First-principles data

We ran ωB97X-D3(BJ) on the gas-phase ligand-exchange reaction NbBr$_5$ + BCl$_3$ → NbBr$_4$Cl + BBrCl$_2$ and found that its transition-state entropy at 298 K and 1 bar (relative to the separated reactants, singlet path, step 2 of 2) is -169.6 J/(mol K) and its zero-point contribution to the transition-state enthalpy (relative to the separated reactants, singlet path, step 2 of 2) is 0.3 kJ/mol.

When gaseous Mn(CF3)(CO)5 (name: pentacarbonyl(trifluoromethyl)manganese) is calculated with binary-encounter-Bethe (BEB) theory on G0W0 levels//ωB97X-D3(BJ) (remark: not checked against measurements), the total electron-impact ionization cross section at 70 eV is 22.2 Å², the total electron-impact ionization cross section at 100 eV is 23.3 Å², the total electron-impact ionization cross section at 200 eV is 20.8 Å², the total electron-impact ionization cross section at 500 eV is 13.4 Å² and the total electron-impact ionization cross section at 1000 eV is 8.48 Å².

When Tc on Si's site in beta-Si3N4 [P63/m] (charge +2, spin 1/2, about Cs symmetry, nucleus: N with 2 Si at 1.78 to 1.79 Å and 1 Tc at 1.83 Å, 1.83 Å from the atom with the most spin) is calculated with hybrid DFT (HSE06), the isotropic ¹⁴N hyperfine coupling a is -3.89 MHz, the axial ¹⁴N hyperfine coupling b (A∥ = a + 2b) is 2.28 MHz, the quadrupole coupling eQVzz/h of ¹⁴N is 0.89 MHz, the field-gradient asymmetry η is 0.15, the net spin on the atom (in its Voronoi cell) is 0.008 electrons and the net s spin on the atom (in its PAW sphere) is -0.001 electrons.

We ran r2SCAN molecular dynamics on one impact of a neutral 25 eV Ar atom on SiO$_2$ α-cristobalite (101) surface with 4.9 Si–H/nm² (0° off-normal, 0 K slab, initial line of flight 0.66 Å from H (0.8 Å above z = 0) and 1.16 Å from Si (0.5 Å below), depth z positive into the slab from the outermost host atom) (remark: one trajectory, not a mean) and found that its depth of the projectile (at 1.2 fs) is -3.71 Å, its depth of the projectile (at 7.1 fs) is -3.06 Å, its depth of the projectile (at 13 fs) is -2.42 Å, its depth of the projectile (at 19 fs) is -1.79 Å, its depth of the projectile (at 26.1 fs) is -1.14 Å and its depth of the projectile (at 33.5 fs) is -0.52 Å.

We ran DFT (PBEsol) on the band of the C-C stretch of CH bonded to two C and Ru (the highest in wavenumber of 5 such; 2 modes per cell) at the reacting site after the step RuCp2 → Ru(C5H5)* + C5H5* on Ru(0001) with no preadsorbed species (1.0 nm² supercell) (remark: such values missed their lab check in r2SCAN+rVV10; the product may have lower forms) and found that its harmonic wavenumber (intensity-weighted mean) is 1352 cm-1.

We ran harmonic transition-state theory on rev-vdW-DF2 on the reaction SiH2I2* → SiHI2* + H* on Co/Si-terminated CoSi(100) precovered with 3.2 Me-amd per nm² (1.56 nm² cell, Me-amd: N,N'-dimethylacetamidinate) (remark: this method missed its lab check on clean surfaces' barriers; the layer has a lower arrangement that the search missed; the barrier may be too low, as DFT didn't follow the whole path; any barrier to entering the layer is left out) and found that its log10 of the reaction probability per collision from the gas (300 °C, if the layer doesn't block it) is -3.8.

When an O atom (bonded to Ru; one of 3 alike) of intact adsorbed RuO4 on aminated m-HfO$_2$(001) surface with bridging NH$_2$ and bridging OH coverages of 3.8 and 3.8 nm⁻², respectively (adsorbed at an areal density of 0.95/nm²) is calculated with PBEsol ΔSCF on r2SCAN+rVV10 geometries (remark: its lab check passed, but had no case like this; the surface is metastable, as it has a lower form; less sure, as electrons probably drifted into a level that the hole pulls down), the core-level O 1s binding energy (from the vacuum level of the adsorbate-free surface, calibrated to one measured line) is 536.42 eV and the core-level O 1s binding-energy shift (relative to the substrate's own line) is 1.60 eV.

We ran RPBE//rev-vdW-DF2 on the reaction Si3H8* → SiH3SiH2* + SiH3* on Si-terminated CoSi2(111) precovered with 1.8 PF3 per nm² (1.12 nm² cell) and found that its energy of the transition state relative to the gas-phase reactant is 1.45 eV and its energy of the transition state less that on the clean surface, both relative to the gas is 0.19 eV.